DFT results

compound  system  theory  remark  result
InGaZnO4 (R3m) with Ge on 25% of the In sites (3.1×10²¹ cm⁻³)  crystal with Ga and Zn in separate layers, periodic array of neutral dopants, at the undoped r2SCAN lattice, no spin-orbit coupling  TASK on r2SCAN geometries  not checked against measurements  Fermi level above the conduction band edge (undoped host with as many electrons in jellium) 1.933 eV
C2/m β-Ga2O3 with 4.17% Zr-for-Ga substitution (1.6×10²¹ dopants per cm³)  neutral dopant in a periodic supercell, site coordinated by 6 O, undoped r2SCAN lattice parameters, Cs site symmetry, without SOC  DFT-r2SCAN  not checked against measurements  Fermi level above the conduction band edge (undoped host with as many electrons in jellium) 1.364 eV
C2/m β-Ga2O3 with 5.56% Br-for-O substitution (3.2×10²¹ dopants per cm³)  periodic array of neutral dopants, site beside 3 Ga (1 of them tetrahedral), at the undoped r2SCAN lattice, no spin-orbit coupling  HSE06 on r2SCAN geometries  not checked against measurements; forms that distort the whole host were lower  Fermi level above the conduction band edge (undoped host with as many electrons in rigid bands) 1.933 eV; density of states at the Fermi level (undoped host with as many electrons in rigid bands) 3.4e+21 per eV per cm³
Sb-doped Ge (Fd-3m, 2.0×10²⁰ cm⁻³, 0.463 at.% substitutional Sb)  neutral dopants in a periodic supercell, undoped r2SCAN lattice parameters, without SOC, CBM taken at L  LAK on r2SCAN geometries  not checked against measurements  Fermi level above the conduction band edge (undoped host with as many electrons in rigid bands) 0.194 eV; density of states at the Fermi level (undoped host with as many electrons in rigid bands) 1.6e+21 per eV per cm³